Calculated properties

[ωB97M-V/C-PCM//B3LYP-D4] the aqueous cleavage of the Si-O bond of Si(CH3)2F-OSiH3 (a cluster model of a low-k organosilicate) by HF2⁻, 3 further explicit waters, etchant at 1 mol/L, associative path (remark: this method missed its lab check; the change with temperature is unreliable): log10 of the reaction rate per bond in 1/s from the Eyring equation at 80 °C with 1 M etchant = 1.6
[r2SCAN-D4/SMD//B3LYP-D4] the aqueous cleavage of the Si-Ge bond of SiH(GeH3)(OH)-GeH3 (a cluster model of SiGe) by HF2⁻, 3 further explicit waters, etchant at 1 mol/L, associative path (remark: this method missed its lab check; a lower path may exist; ωB97M-V's barriers for Ge and SiGe are far above those from measured etch rates): Gibbs free energy of activation ΔG‡ at 25 °C for the greatest climb from the reactants or any previously reached minimum = 44.8 kJ/mol, log10 of the reaction rate per bond in 1/s from the Eyring equation at 25 °C with 1 M etchant = 4.9